First-principles data

## Ni20Zn3B6 (Fm-3m)
r²SCAN results
absorptive part of the interband relative permittivity at 0.5 eV: 93
absorptive part of the interband relative permittivity at 0.75 eV: 104
absorptive part of the interband relative permittivity at 1 eV: 57
absorptive part of the interband relative permittivity at 1.25 eV: 39
absorptive part of the interband relative permittivity at 1.5 eV: 27
absorptive part of the interband relative permittivity at 2 eV: 17

## LiNiPaO4 (Imma)
r2SCAN+U results
shortest Li–O distance: 1.90 Å
shortest Pa–O distance: 2.09 Å
shortest Ni–O distance: 2.11 Å

## Zr3Pd4Bi4 (Pm)
r²SCAN results
C46: -3.5 GPa

## LiBa2OsO6 (Fm-3m)
r²SCAN results
shear modulus: 45.7 GPa
Young's modulus: 118 GPa
Poisson coefficient: 0.29
D_calc: 7.10 g/cm^3
B: 95.2 GPa
universal elastic anisotropy index: 1.2